1. Ca1 O6 Sc2 Ti1 [R3]: r2SCAN E_form -3.59 eV atom⁻¹
2. Ag1 Cl6 Cs2 Rh1 [Fm-3m]: TM atomic volume 25.7 A^3/atom